DFT results

Cl6Cs2Cu2Na (C2/m) by HSE => theoretical band gap 0.10 eV
Rb4PbMg3F12 (Im-3m) by r²SCAN => electrons per atom (filled shells, F 2p) 5.8, band centre from the valence band top (filled shells, F 2p) -2.46 eV
Ag5Zn6 (Immm) by r²SCAN => wavelength (dip in reflectance) 540 nm, reflectance (dip in reflectance) 67 %
Ag4Ba2GeSn3 (P-4m2) by r²SCAN => plasma frequency 4.56 eV, rms Fermi velocity 6.71 ×10⁵ m/s, resistivity times mean free path 16.4 ×10⁻¹⁶ Ω m², lowest plasma frequency 3.28 eV, highest plasma frequency 5.09 eV, resistivity times mean free path along best axis 13.2 ×10⁻¹⁶ Ω m²
Ba2CuGeSi2 (Fmmm) by r²SCAN => elastic constant (C44) 34.7 GPa, elastic constant (C55) 49.2 GPa, elastic constant (C66) 35.1 GPa
HgBeTe2 (P-4m2) by r²SCAN+rVV10 => hole mass (in the ab plane) 0.37 m_e, hole mass (along c) 0.45 m_e
C10H12N4O3 (P21) by r²SCAN+rVV10 => electron mass (at 18° from c) 3.3 m_e, electron mass (at 18° from the normal to the bc plane) 7.9 m_e
Sc4RuInGa2 (R-3m) by r²SCAN => electrons per atom (filled shells, In 5p) 2.4, band centre from the Fermi level (filled shells, In 5p) -2.86 eV, electrons per atom (filled shells, Ga 4s) 1.2, band centre from the Fermi level (filled shells, Ga 4s) -6.88 eV, electrons per atom (filled shells, Ga 4p) 2.5, band centre from the Fermi level (filled shells, Ga 4p) -2.68 eV
Mo2Nb2Ti5 (C2/m) by r²SCAN => volume 16.8 Å³/atom
Cl6HfKNa (P-31c) by HSE => theoretical band gap 5.77 eV
La2BiSb (R-3m) by r²SCAN+rVV10 => states at the Fermi level 0.078 per eV per atom
La2MgRh4Sb3 (P-4m2) by r²SCAN => mean interband ε2 from 800 to 2500 nm 31